Calculations on Al$_{6}$Pd$_{4}$Nb$_{3}$Hf$_{3}$ (#38) with PET-OMAD-S (machine-learned potential) yield a polycrystalline shear modulus in the Voigt-Reuss-Hill approximation of 47.85 GPa, an aggregate Young's modulus Y (VRH) of 129.2 GPa, a largest normal-mode wavenumber at the simulation cell's Brillouin-zone center of 321.3 cm^-1, an excess enthalpy over a mechanical mixture of P$\bar{6}$2m Hf$_{3}$Pd$_{2}$Al$_{3}$ and P$\bar{6}$2m Nb$_{3}$Pd$_{2}$Al$_{3}$ of 12.13 meV per atom, a ν$_{VRH}$ of 0.350 and a longitudinal wave velocity of the polycrystalline aggregate of 4.950 km/s. Calculations on a (100)-oriented surface of Sn$_{2}$In$_{4}$Au$_{3}$ (#119) (slab thickness = 4.6 Å) with DFT-PBEsol yield a workfunction of 4.2 eV.